Computed values

Ge(100)-(2×1), with one OH and one H on each dimer, and every OH on the same side of the row, band of the symmetric C-H stretch of CH3 bonded to Si (3 modes per cell) at the reacting site after the step O-H* + SiMe3(NMe2) → O-SiMe3* + HNMe2, 1.3 nm² cell / rev-vdW-DF2 (remark: the product may have lower forms) / mean bond length ⟨r⟩ of the stretching bonds: 1.103 Å